Computed values

formula, case, method, remark, peak electron-impact TICS [Å²]
gaseous SrF2, name: strontium difluoride, binary-encounter-Bethe (BEB) theory on G0W0 levels//ωB97X-D3(BJ), this method missed its lab check, 6.07